With r2SCAN+rVV10, we obtain for the etch step (*O)SiF3 + HF(g) + HF(g) → *OH + HF(g) + SiF4(g) (HF breaking the last Si-O back bond, with a second HF as the proton's relay; once the site has reacted with 2 HF) on a-SiO2 with 4.1 OH/nm² (at a site where one Si atom starts bonded to F at 1.56, F at 1.57, F at 1.57, O at 1.60 Å, 1.45 nm² cell) (remark: this method missed its lab check on barriers; a higher saddle may lie on the way; one patch of a glass that a learned potential made; one site of one small amorphous model; the surface is metastable, as it has a lower form) an activation barrier (from the adsorbed state) of 0.89 eV, a transition-state energy (relative to the separated reactants) of -0.19 eV and a reverse barrier (from the adsorbed products) of 0.71 eV.